r²SCAN-D4//ωB97X-D3(BJ) run on the gas-phase dissociative ionization e⁻ + NbS2 → NbS⁺ + S + 2 e⁻ (remark: not checked against measurements) finished: thermochemical threshold energy at 0 K = 12.64 eV
r²SCAN+rVV10 on rescaled rev-vdW-DF2 geometries run on substitutional B at the Ni site 1.6 Å below the Ni/Si-terminated NiSi(010) surface, axes b < a < c, B relaxes off the site (remark: the same calculation in rev-vdW-DF2 missed its lab check on pure metals) finished: substitution energy (B taken from gaseous BH3 minus 3/2 H2, Ni returned to ferromagnetic solid Ni) = 1.29 eV, segregation energy (from the like site 5.0 Å deep, negative if this site is favored) = -0.71 eV
r²SCAN+rVV10 run on 4-layer stack of InSe in AbbA BccB AbbA BaaB stacking, sites lettered from the bottom, anions in capitals (remark: not checked against measurements) finished: valence band maximum relative to the vacuum above (at 0.11 of the way from Γ to K) = -5.728 eV, share of the valence band maximum on layer 1 from the bottom = 16 %, share of the valence band maximum on layer 2 from the bottom = 36 %, share of the valence band maximum on layer 3 from the bottom = 35 %, share of the valence band maximum on layer 4 from the bottom = 14 %, conduction band minimum relative to the vacuum above (at Γ) = -4.549 eV
transition-state theory on optB88-vdW//r²SCAN+rVV10 (no better than guessing on published processes) run on bare Mo(110) vs. β-Si₃N₄(0001) (6.0 nm⁻² OH, 6.0 nm⁻² NH), initial uptake of MoO2Cl2 after the inhibitor bis(dimethylamino)dimethylsilane (100 Pa; a layer with a one-molecule gap in each cell wherever it stays), precursor at 10 Pa (remark: r2SCAN+rVV10 missed its lab check on sticking probabilities; first steps on ideal surfaces, not a film's selectivity; the slab has a lower form; this approach missed its lab check on selectivity; uptake on Mo(110) is rough) finished: log10 of the uptake rate on Mo(110) over that on hydroxylated Si3N4 (250 °C) = 4.0, log10 of the uptake rate on Mo(110) over that on hydroxylated Si3N4 (400 °C) = 4.0, log10 of the uptake rate on Mo(110) over that on hydroxylated Si3N4 (550 °C) = 4.0
HSE06 on r²SCAN geometries run on In-Ga-Zn oxide (amorphous, 1:3:6 metal atomic ratio), O atom (neighbours Zn at 1.82 Å (which has 4 O), Zn at 1.89 Å (4 O), Zn at 1.91 Å (4 O); 2.63 Å from the defect) at an O vacancy (charge +2; the missing O was bonded to 1 Ga and 2 Zn; nearest metals Zn at 1.9 Å, Ga at 2.4 Å, Zn at 2.5 Å, Ga at 2.8 Å and Zn at 3.6 Å) (remark: such values missed their lab check; a learned potential made the glass) finished: quadrupole coupling C_Q of ¹⁷O = 4.76 MHz, field-gradient asymmetry η = 0.10
r²SCAN+rVV10 run on free-standing ZrO₂ slab (parent phase: polar orthorhombic Pca21, orientation: (100), cation layers: 2), polar axis c, in-plane lattice relaxed, with areas as cut, bare (remark: not checked against measurements; the film left that phase as it relaxed, and what it became depends on the search) finished: spacing between cation layers 1 and 2 (counted from the surface, mean of both faces) = 2.413 Å
rev-vdW-DF2 run on the reaction CH3N(CH)CCHN(CH2)CH2* → CH3N(C)CCHN(CH2)CH2* + H* on Ni-terminated δ-Ni2Si(100) (axes b < a < c) finished: C-H distance in the transition state (breaking bond) = 1.64 Å, magnitude of the transition state's imaginary frequency (rigid slab) = 676 cm-1, net Bader charge on the adsorbate in the transition state = -1.18 e, zero-point correction to the forward barrier = -0.15 eV
PBEsol ΔSCF on r²SCAN+rVV10 geometries run on clean (0001)-oriented α-Al₂O₃ surface, Cl atom (bonded to Al of the surface; Cl-surface Al 2.12 Å) of reacted SiH2Cl2 (split into SiH2 (on O) and 2 × Cl (on Al)), coverage 0.73 per nm² (remark: its lab check passed, but had no case like this; other products may be lower) finished: core-level Cl 2p3/2 binding energy (from the vacuum level of the adsorbate-free surface, calibrated to one measured line) = 203.49 eV